Computed values

Compound  System  Method  Remark  Result
O interstitial near the Ge(001) interface with HfO$_2$  0.5 Å into the Ge from interface 1, the upper (001) face of Ge against HfO2, bonded to 2 Ge at charge +2, bonded to 1 Ge + 1 Hf at charge -2  HSE06  one site in one model; a metastable level; the defect moves or rebonds away from this site; its depth differs with its charge; this method missed its lab check  defect level (-1/-2) above E$_V$ of germanium 0.26 eV; E$_C$ − E$_t$ (-1/-2, Ge) 0.41 eV; (-1/-2) charge transition level above the a-HfO$_2$ VBM 2.14 eV; E$_C$ − E$_t$ (-1/-2, a-HfO$_2$) 3.42 eV
normal Ge–Ge bond carrying an added N atom close to the Ge(001)/GeO$_2$ interface  z = 1.1 Å into Ge, with z = 0 at interface 1  HISS  one site in one model; the defect moves or rebonds away from this site; a nearby site is lower; a lower state of another sort isn't counted; includes a wider rearrangement of the stack; the same calculation in HSE06 missed its lab check  defect level (+1/-1) above E$_V$ of germanium 0.55 eV